Calculated properties

According to GFN1-xTB (tight binding), hexagonal BN (ε_[11-20] = +1%, uniaxial) has a lowest ω_opt(Γ) (< 0 if imaginary) of 18.42 cm^-1.
According to PET-OMAD-S (machine-learned potential), Al2NP (space group P-4m2) (+0.8% biaxial strain in the (110) plane) has a lowest ω_opt(Γ) (< 0 if imaginary) of 209.9 cm^-1.
At the PET-OMat-S (machine-learned potential) level, PtInAl intermetallic (space group F-43m) ((001) plane strained biaxially by +3.6%, remaining dimensions unchanged) shows a lowest ω_opt(Γ) (< 0 if imaginary) of 127.8 cm^-1.
At the PET-OMAD-S (machine-learned potential) level, ordered AlP0.5Sb0.5 (space group R3m) shows a lowest ω_opt(Γ) (< 0 if imaginary) of 70.78 cm^-1.
According to PBEsol+D3, ordered Cd0.5Hg0.5S0.5Te0.5 (space group R3m) has a lowest ω_opt(Γ) (< 0 if imaginary) of 14.46 cm^-1.
According to PET-OMat-S (machine-learned potential), MgCr4S6 (space group R-3) has a lowest ω_opt(Γ) (< 0 if imaginary) of 157.0 cm^-1.
According to SevenNet-l3i5 (machine-learned potential), the titanium manganese oxide TiMnO4 (space group Cmmm) has a lowest ω_opt(Γ) (< 0 if imaginary) of 131.6 cm^-1.
According to r2SCAN+D3(BJ)-ATM, Li3LaBi2 intermetallic (space group P-3m1) (under biaxial strain of +2% in the (0001) plane) has a lowest ω_opt(Γ) (< 0 if imaginary) of 63.00 cm^-1.